{"formula": "structurally distorted (100)-oriented cubic TaN with a bare surface", "case": "surface Ta atom (bonded to 5 N, and to C of the adsorbate; 0.5 Å below the adsorbate-free surface's top heavy atom) beside reacted CF4 (split into CF2 (on Ta) and 2 × F (on Ta)), at a coverage of 0.65/nm²", "xc": "RPBE ΔSCF on r2SCAN+rVV10 geometries", "remark": "its lab check passed, but had no case like this; the thin slab distorts; the surface is metastable, as it has a lower form; the slab is probably too thin, so it may be 0.4 eV off; other products may be lower", "Ta 4f7/2 relative binding energy (substrate line set to zero) [eV]": -0.59}